First-principles data

We ran HSE06 on In5Au3Ag3Pd (space group P3m1) (at the lattice parameters of PdNi3Au3In5) and found that its computed VBM–CBM gap is 0.0 eV.
We ran LDA on NiMg2O3 (space group Immm) and found that its computed VBM–CBM gap is 1.1 eV.
We ran LDA (VWN) on Mo2PbSrO8 (space group I-4) (ε_[001] = +1.6%, uniaxial) and found that its computed VBM–CBM gap is 3.2 eV.
We ran HSE06 on CdAg2SiSe3Te (space group Cm) (under 1.5 GPa) and found that its computed VBM–CBM gap is 1.3 eV.
We ran HSE06 on In2IrBa (space group Cmcm) (under 3 GPa) and found that its computed VBM–CBM gap is 0.0 eV.
When PNO2Br6 (space group C2/m) is calculated with HSE12, the computed VBM–CBM gap is 1.5 eV.
When Mg4La4BiP3O2 (space group Amm2) is calculated with r²SCAN+D3(BJ)-ATM, the computed VBM–CBM gap is 0.0 eV.
When C4F12O5Sb2 (space group C2/c) is calculated with rVV10, the computed VBM–CBM gap is 3.6 eV.